{"formula": "Ge-doped polar orthorhombic (Pca2_1) ZrO2 with Ge on 6.25% of the cation sites and uncompensated vacancies on 1.56% of the O sites", "case": "stress-free, one Zr30Ge2O63 SQS, homogeneous ferroelectric reversal, oxygen shifting across the cation planes via the Pbcm phase", "xc": "r2SCAN+rVV10", "remark": "not checked against measurements", "activation barrier for ferroelectric switching [meV per formula unit]": 131.0, "relative energy of the reversed state (initial state = 0, dopants not redistributed) [meV per formula unit]": 4.5, "half of the polarisation reversal 2P_s along the c-axis [μC/cm2]": 72.4}
{"formula": "interstitial F in amorphous In-Ga-Zn oxide (In:Ga:Zn = 3:1:1)", "case": "at a site where it rests at charge -1 as a fluoride ion, with F bonded to In at 2.15 Å, In at 2.27 Å, Fermi level at the conduction band minimum, against ½F2", "xc": "DD-PBE0", "remark": "a learned potential made the glass; not checked against measurements; one site in one model", "defect formation energy, q = -1 [eV]": -3.49}
{"formula": "a-InGaZnO4 (cooling rate 270 K/ps)", "case": "O atom (bonded to 1 In and 2 Ga at 1.88 to 2.15 Å), non-defective cell, melt-quench realization 4", "xc": "HSE06 on r2SCAN geometries", "remark": "such values missed their lab check; a learned potential made the glass; the sign means little, as η is near 1", "¹⁷O quadrupole coupling C_Q (eQV_zz/h) [MHz]": 5.50}
{"formula": "amorphous In-Ga-Zn-O (In:Ga:Zn = 1:3:6)", "case": "O atom (neighbours Ga at 1.87 Å (which has 3 O), Zn at 1.89 Å (3 O), Zn at 1.91 Å (4 O); 2.96 Å from the defect) at an O vacancy (charge +1; the missing O was bonded to 1 Ga and 3 Zn; nearest metals Zn at 1.8 Å, Ga at 1.8 Å, Zn at 2.4 Å, Zn at 2.7 Å and Zn at 3.3 Å)", "xc": "HSE06 on r2SCAN geometries", "remark": "a learned potential made the glass; this form is never the stable one in HSE06", "s-orbital spin population in the atom's PAW sphere [electrons]": 0.006, "p spin population ρp inside the atom's PAW sphere [electrons]": 0.043}
{"formula": "bare TiN(100) surface", "case": "C atom (in C2H6N; bonded to 3 H and N; one of 2 alike) of reacted Sn(NMe2)4 (split into C6H18N3Sn (on Ti) and C2H6N (on Ti)), θ = 0.86 nm⁻²", "xc": "PBEsol ΔSCF on r2SCAN+rVV10 geometries", "remark": "its lab check passed, but had no case like this; other products may be lower", "C 1s binding energy (referenced to the Fermi level, calibrated to one measured line) [eV]": 285.80}
{"formula": "conversion of adsorbed H2O and adsorbed chlorine into adsorbed HCl and adsorbed OH on Co/Si-terminated CoSi(100)", "xc": "optB88-vdW//rev-vdW-DF2", "remark": "the same calculation in rev-vdW-DF2 missed its lab check; only an estimate, as no saddle converged; the top lies below the separated reactants or products", "barrier height from the separately adsorbed reactants [eV]": 0.49}
{"formula": "Ni5P2", "sg": "P6_3cm", "xc": "r2SCAN+rVV10//rev-vdW-DF2", "remark": "not checked against measurements; has imaginary modes", "heat of formation at 298 K from solid nickel and black phosphorus, with harmonic phonons [eV atom⁻¹]": -0.470}
{"formula": "AlMe3 adsorbed on Si(100)-(2×1), with one NH2 and one H on each dimer, and every NH2 on the same side of the row", "case": "associative (non-dissociative) adsorption at 0.85 nm⁻²", "xc": "ωB97M-V//r2SCAN+rVV10", "remark": "not checked against measurements; counts from the monomer, though the vapour can be largely dimers", "adsorption energy (negative if bound) [eV]": -1.38}
{"formula": "bare W(110) surface", "case": "reaction [C2H3O2]* + MoCl5 → Cl* + [C2H3O2]MoCl4* at a full inhibitor layer of acetic acid (bound by AcOH → C2H3O2* + ½ H2; 7.4 per nm²), 10 Pa gas pressure, 1.48 nm² cell", "xc": "transition-state theory on rev-vdW-DF2//r2SCAN+rVV10", "remark": "not checked against measurements; each molecule is taken to wait as the bound ion; the adsorbed precursor is ionized, so this holds only at about one per cell; with estimated vibrations", "Arrhenius activation energy at 400 °C, relative to the adsorbed state [eV]": 2.98, "log10 of the first-order rate constant for reaction of the adsorbed species, in s⁻¹, at 400 °C": -10.9, "log₁₀ of the forward reaction rate per surface site (s⁻¹) at 400 °C, back reaction ignored": -13.9}
{"formula": "amorphous In-Ga-Zn-O (In:Ga:Zn = 1:1:2)", "case": "O atom (bonded to 1 Ga and 2 Zn; to 1 In, 1 Ga and 2 Zn without the defect; 3.31 Å from the defect) at an O vacancy (charge 0; the missing O was bonded to 1 In, 1 Ga and 2 Zn; nearest metals Zn at 1.6 Å, Zn at 1.7 Å, In at 2.1 Å, Ga at 2.9 Å and Ga at 3.7 Å)", "xc": "LAK on r2SCAN geometries", "remark": "such values missed their lab check; a learned potential made the glass; includes a lasting rearrangement of the glass", "¹⁷O quadrupole coupling C_Q (eQV_zz/h) [MHz]": 3.86}
{"formula": "gas-phase ion-pair formation e⁻ + Mg(NH2)(NEtMe) → Mg(NH2)⁻ + NEtMe⁺ (rearranged) + e⁻", "xc": "r2SCAN-D4//ωB97X-D3(BJ)", "remark": "not checked against measurements", "thermochemical threshold at 0 K [eV]": 7.14}
{"formula": "the aqueous equilibrium [Cu(H2O)4]⁺ + C6H6NO6³⁻ ⇌ [Cu(C6H6NO6)(H2O)]²⁻ + 3 H2O", "case": "ligand, in any protonation state: nitrilotriacetate", "xc": "ωB97M-V/SMD//B3LYP-D4 with no outer waters", "remark": "this method missed its lab check; the method's mean absolute error on like measurements is 8.1 log units", "lg K for complex formation at 25 °C": 16.8, "ΔrG° at 25 °C [kJ mol⁻¹]": -96.0}
{"formula": "free-standing graphene with a divacancy whose 4 rim atoms each carry one H", "case": "in a periodic sheet of 74 atoms", "xc": "r2SCAN+rVV10", "work function [eV]": 4.27}
{"formula": "an α-In2Se3-type monolayer of In2Se3", "case": "at -2% biaxial strain, in a form with sixfold metals and the middle anion moved along a lattice vector, on the polar form's lattice", "xc": "r²SCAN", "remark": "not checked against measurements", "energy relative to the polar phase [meV per 5-atom cell]": 5.60}
{"formula": "a-Ta2O5 with an OH site density of 4.7 sites/nm²", "case": "reaction O-H* + Ru(EtCp)2 → O-Ru(EtCp)* + EtCpH (Ru(EtCp)2 = bis(ethylcyclopentadienyl)ruthenium), 10 Pa gas pressure, 1.27 nm² cell", "xc": "transition-state theory on HSE06-D3(BJ)//r2SCAN+rVV10", "remark": "r2SCAN+rVV10 missed its lab check on sticking probabilities; one patch of a glass that a learned potential made; the slab has a lower form", "log10 of the net rate per site in s⁻¹ at 150 °C, for this reaction in the absence of competing ones": -9.5, "log10 of the net rate per site in s⁻¹ at 250 °C, for this reaction in the absence of competing ones": -4.9, "log10 of the net rate per site in s⁻¹ at 350 °C, for this reaction in the absence of competing ones": -3.6, "log10 of the net rate per site in s⁻¹ at 450 °C, for this reaction in the absence of competing ones": -3.4}
{"formula": "surface step MoF5* + H* ⟶ MoF4* + HF* on Mo3Si(110) terminated by Si", "xc": "RPBE//rev-vdW-DF2", "remark": "this method puts whole depositions too far uphill; a bond is so stretched that an adsorbate may be little more than its pieces", "reaction energy with each species adsorbed separately [eV]": -0.04}
{"formula": "bare Cu(111) surface", "case": "reaction SiMe2(C2H4CF3)(NMe2) → SiMe2(C2H4CF3)* + NMe2* (SiMe2(C2H4CF3)(NMe2) = (dimethylamino)dimethyl(3,3,3-trifluoropropyl)silane), 0.88 nm² supercell", "xc": "r2SCAN+rVV10", "remark": "not checked against measurements", "E(adsorbed products) − E(separated reactants) [eV]": -0.61}
{"formula": "diffusion of the Si vacancy along the coincidence interface of Si-terminated CoSi2(111) with N-terminated WC-type TaN(0001)", "case": "7:12 surface unit cells, twist angle 10.9°, in-plane strain in TaN of -2.2% and -2.2%", "xc": "GGA-PBEsol", "remark": "the same calculation in r2SCAN missed its lab check; an idealized interface; a lower structure may exist; the clean interface may be only metastable", "migration energy barrier in the [-101] direction [eV]": 2.49, "migration energy barrier in the [1-21] direction [eV]": 2.49, "lowest activation energy for migration along the boundary minus that in the bulk [eV]": 0.76, "migration barrier in the easiest direction minus the bulk's, plus the segregation energy [eV]": -0.92}
{"formula": "α-quartz SiO2(0001) with 9.7 F per nm²", "case": "etch step (*O)2SiF2 + FNO(g) → (*O)SiF3 + *ONO (FNO breaking the Si-O back bond), 1.44 nm² cell", "xc": "transition-state theory on r2SCAN+rVV10", "remark": "this method missed its lab check on barriers; a lower path may exist", "log10 of the forward rate per vacant site (s⁻¹) from the gas at a reactant partial pressure of 1 Torr and 25 °C": -7.3, "log10 of the forward rate per vacant site (s⁻¹) from the gas at a reactant partial pressure of 1 Torr and 250 °C": -4.0, "log10 of the forward rate per vacant site (s⁻¹) from the gas at a reactant partial pressure of 1 Torr and 600 °C": -2.0, "log10(k/s⁻¹) for barrier crossing from the adsorbed state at 25 °C": -0.4, "log10(k/s⁻¹) for barrier crossing from the adsorbed state at 250 °C": 4.2}
{"formula": "bare, unpassivated NiSi(010) (space group No. 62, Pnma setting, b shortest)", "case": "O atom (bonded to C; one of 4 alike) of intact adsorbed Mo(CO)6, θ = 0.89 nm⁻²", "xc": "PBEsol ΔSCF on r2SCAN+rVV10 geometries", "remark": "not checked against measurements; the thin slab distorts; the surface is metastable, as it has a lower form; at best metastable, as a reacted form is lower; a bond of the surface opens", "shift in oxygen 1s binding energy, referred to the vacuum level by adding the adsorbate-free surface's work function, from that of oxygen bonded to carbon in molybdenum hexacarbonyl vapor [eV]": -2.33}
{"formula": "amorphous HfO2 with 6.7 OH per nm²", "case": "reaction C4H12NSi* + H2O → C4H13NOSi + H* at a full inhibitor layer of bis(dimethylamino)dimethylsilane (bound by SiMe2(NMe2)2 + H* → SiC4H12N* + C2H7N; 1.7 per nm²), 1.19 nm² cell, gas at 10 Pa", "xc": "transition-state theory on optB88-vdW//r2SCAN+rVV10", "remark": "r2SCAN+rVV10 missed its lab check on layers' densities and losses; one patch of a glass that a learned potential made; the saddle covers only part of the step; with estimated vibrations", "log10 of the net rate per site in s⁻¹ at 150 °C, for this reaction in the absence of competing ones": -10.1, "log10 of the net rate per site in s⁻¹ at 250 °C, for this reaction in the absence of competing ones": -8.1, "log10 of the net rate per site in s⁻¹ at 350 °C, for this reaction in the absence of competing ones": -6.7, "log10 of the net rate per site in s⁻¹ at 450 °C, for this reaction in the absence of competing ones": -5.6}
{"formula": "Ta(NtBu)(NEt2)3 adsorbed on amorphous Al2O3 with 7.2 F per nm²", "case": "coverage 0.45 per nm², intact", "xc": "r2SCAN+rVV10", "remark": "one small patch, and a learned potential made the glass; the surface is metastable, as it has a lower form; a bond of the surface opens", "minimum Ta-F distance between adsorbate Ta and surface F [angstrom]": 2.28, "minimum N-Al distance between adsorbate N and surface Al [angstrom]": 1.89, "maximum change in Ta–N bond length upon adsorption [angstrom]": 0.344, "maximum change in C–N bond length upon adsorption [angstrom]": 0.040}
{"formula": "gaseous COBr⁺", "case": "singlet, cation of: bromooxocarbon", "xc": "ωB97X-D3(BJ)", "zero-point vibrational energy [eV]": 0.240}
{"formula": "monoclinic zirconia", "case": "N(i) defect, charge +2, C1 symmetry, local vibrational mode: the 2nd highest of 2, an asymmetric O-N-O stretch", "xc": "r²SCAN", "fractional contribution of the defect's nitrogen atom to the kinetic energy of the mode": 0.61, "squared amplitude of the normalised mass-weighted eigenvector on one O atom at a distance of 1.37 Å from the defect N": 0.19, "squared amplitude of the normalised mass-weighted eigenvector on one O atom at a distance of 1.36 Å from the defect N": 0.14}
{"formula": "OH-terminated anatase TiO2(001) (4.7 terminal OH nm⁻²)", "case": "O atom (in C9H21O6Ti; bonded to H and O; donating an H bond to O) of the adsorbed product of the step O-Ti(OiPr)3* + O3 → O-Ti(OiPr)2(OCMe2-OOOH)* (earlier: Ti(OiPr)4 binds at O-H and loses OiPr as iPrOH), θ = 0.78 nm⁻²", "xc": "HSE06 ΔSCF on r2SCAN+rVV10 geometries", "remark": "its lab check passed, but had no case like this; the real surface's full reconstruction is left out; the product may have lower forms; less sure, as electrons probably drifted into a level that the hole pulls down", "O 1s binding energy (referenced to the vacuum level of the adsorbate-free surface, calibrated to one measured line) [eV]": 539.15, "O 1s binding energy shift relative to the substrate peak [eV]": 3.40}
{"formula": "the gas-phase dissociative ionization e⁻ + TiCp(NH2) → TiCp + NH2⁺ + 2 e⁻", "xc": "ωB97M-V//ωB97X-D3(BJ)", "remark": "not checked against measurements; a ground state's spin is unsure", "thermochemical threshold at 0 K [eV]": 15.38}
{"formula": "gas-phase reaction MgF → Mg + F", "xc": "CCSD(T)//PBE0-D3(BJ)", "remark": "not checked against measurements", "bond dissociation enthalpy, ΔH_298 [kJ mol⁻¹]": 430.2}
{"formula": "the gas-phase dissociative ionization e⁻ + W(CO)5(NCMe) → W(CO)4(NCMe)⁺ + CO + 2 e⁻", "case": "NCMe: acetonitrile", "xc": "ωB97M-V//ωB97X-D3(BJ)", "remark": "not checked against measurements; far from the other functionals", "thermochemical threshold at 0 K [eV]": 8.54}
{"formula": "BH3 adsorbed on bare C54-TiSi2(001)", "case": "coverage 0.64 per nm², intact", "xc": "optB88-vdW", "remark": "not checked against measurements; may include a relaxation of the slab itself; the thin slab distorts; counts from the monomer, though the vapour can be largely dimers; the surface is metastable, as it has a lower form; a bond of the surface opens", "adsorption energy (negative if bound) [eV]": -2.18}
{"formula": "monoanion [Cu(C2O4)(OH)(H2O)2]⁻ in water solution", "case": "square pyramidal, doublet, ligand bound by 2 carboxyl O; ligand, in any protonation state: oxalate", "xc": "ωB97M-V/SMD//B3LYP-D4 with 12 explicit outer waters", "net intrinsic atomic orbital charge of the outer-sphere water molecules [e]": -0.21}
{"formula": "tetragonal (P42/nmc) ZrO2 with Y on 12.5% of the cation sites and compensating vacancies on 3.12% of the O sites", "case": "stress-free, one quasi-random Zr28Y4O62 cell", "xc": "HSE", "remark": "the same calculation in r2SCAN+rVV10 missed its lab check", "tr(ε^S)/3 (static, relative)": 33.8, "lowest principal static κ at fixed strain": 30.4, "intermediate principal static κ at fixed strain": 33.8, "greatest principal value of the static relative permittivity tensor at zero strain change": 37.4}
{"formula": "amorphous In-Ga-Zn-O (In:Ga:Zn = 5:1:3)", "case": "O atom (bonded to 1 In and 3 Zn; 2.85 Å from the defect) at an O vacancy (charge +2; the missing O was bonded to 3 In and 1 Zn; nearest metals Zn at 2.1 Å, In at 2.5 Å, In at 2.8 Å, In at 2.9 Å and Zn at 3.2 Å)", "xc": "r²SCAN", "remark": "such values missed their lab check; a learned potential made the glass; includes a lasting rearrangement of the glass; the sign means little, as η is near 1", "¹⁷O quadrupole coupling C_Q (eQV_zz/h) [MHz]": -1.96, "asymmetry ηQ of the quadrupole coupling tensor": 0.92}